DFT-LDA predicts that neutral antisite selenium on the palladium sublattice in a sheet of Pd2Se3 (20-atom cell) has a VBM depth below vacuum of 4.84 eV.